compound  space group  case  method  remark  DOS near EF (about ±0.2 eV) [states/eV per atom]
Mg1 Sb2 Zr1  R-3m  (11-20) slab, slab thickness = 8.1 Å  DFT (PBEsol)  doubtful  0.304